Simulation summary

In3GaSnSb2Te (Cm) was studied in HSE, where its theoretical Eg (direct) equals 0.42 eV.
Sc4AsTe3 (Cmmm) was studied in r2SCAN+rVV10, where its degree of elongation of the equilibrium particle shape equals 1.07, its equilibrium crystal shape (ECS) flatness equals 1.01, its fractional area of the dominant set of symmetry-equivalent faces on the Wulff polyhedron equals 68 %, its area-averaged γ of the equilibrium crystal shape (ECS) equals 0.60 J/m² and its E_f of a 5 nm nanoparticle equals -1.276 eV per atom.
HgAu2GeTe2Se2 (C2) was studied in HSE06+D3, where its theoretical Eg (direct) equals 1.75 eV, its bandgap calculated with spin–orbit coupling (SOC) equals 1.45 eV, its theoretical density equals 8.55 g/cm^3 and its energy relative to competing phases equals 108 meV/atom.
NiGeTeO6 (P-31c) was studied in r2SCAN+U, where its shear modulus equals 82 GPa and its elastic modulus equals 211 GPa.
Er4P3Te (P6_3/mmc) was studied in r²SCAN, where its bulk elastic modulus equals 89 GPa.
Y3Ge2 (P4/mbm) was studied in r²SCAN, where its atomic volume equals 24.5 Å³ per atom.
ScSiS3 (P-31m) was studied in r²SCAN, where its magnetic moment equals 0.00 Bohr magnetons per atom.
Within r²SCAN, potassium metatitanate (K2TiO3) (Cmcm) is found to have a bulk elastic modulus of 62 GPa.
Within HSE, TlPdF6 (P-1) is found to have a theoretical Eg (direct) of 2.36 eV.
The (100) surface of TaBe (Cmcm) was studied in GGA-PBEsol, where its WF equals 4.18 eV.
Ruddlesden-Popper Sr2TiO4 (I4/mmm) was studied in r2SCAN+U+rVV10, where its theoretical density equals 5.05 g/cm^3 and its energy relative to competing phases equals -10 meV/atom. When Sr2TiO4 (I4/mmm) is measured, the density is 4.7 g/cm³.
the (01-15) eta-Hf3N2 surface (R-3m) was studied in r²SCAN, where its E_ads(F) from r2SCAN equals -3.094 eV.
Arsenic dissolved at low concentration in HfTaN2 (Pbcm) was studied in r²SCAN, where its ΔH_sol(As on N site) equals 3.42 eV, its heat of solution of arsenic on the nitrogen sublattice at the solubility limit equals 4.31 eV and its As_N defect relaxation volume ΔV_rel equals 15.1 Å3.
delafossite silver aluminate (R-3m) was studied in HSE06 with spin-orbit coupling where it matters, over all directions, where its me* equals 0.54 mₑ.
Within r²SCAN, Ti2NbO6 (P4_2/mnm) is found to have an E_f of -3.14 eV per atom.
thallium bismuth selenide (TlBiSe2) (R-3m) was studied in r2SCAN+rVV10, where its atomic volume equals 29.5 Å³ per atom.